Computed values

Within HSE, the F_O–N_O center in anatase (O₂Ti) is found to have a complex binding energy ((F_O–N_O)[0] formed from F_O[+] + N_O[-], energy released on pairing) of 0.12 eV.

The Ge_Si–Oᵢ center in 4H-CSi (space group P6₃mc) was studied in r²SCAN, where its complex binding energy ((Ge_Si–Oᵢ)[+] formed from Ge_Si[0] + Oᵢ[+], energy released on pairing) equals -0.22 eV, its complex binding energy ((Ge_Si–Oᵢ)[0] formed from Ge_Si[0] + Oᵢ[0], energy released on pairing) equals -0.11 eV and its complex binding energy ((Ge_Si–Oᵢ)[2-] formed from Ge_Si[0] + Oᵢ[2-], energy released on pairing) equals -0.11 eV.

Within HSE, the Si_In–Ti_In center in c-In₂O₃ is found to have a complex binding energy (Fermi level at the host's own trapped hole's level, energy released on pairing) of 0.26 eV, a complex binding energy (Fermi level in the middle of the gap, energy released on pairing) of 0.14 eV, a complex binding energy (Fermi level at the conduction band minimum, energy released on pairing) of 0.14 eV and a complex binding energy (neutral defects, energy released on pairing) of 0.14 eV.

The Be_Al–V_Al center in AlN was studied in HSE (remark: Be_Al–v_Al(+2) can rearrange into a lower defect; the host may rearrange around Be_Al–v_Al(+2); Be_Al–v_Al can rearrange into a lower defect; v_Al can rearrange into a lower defect), where its complex binding energy ((Be_Al–V_Al)[2+] formed from Be_Al[0] + V_Al[+] + h⁺, energy released on pairing) equals 2.01 eV.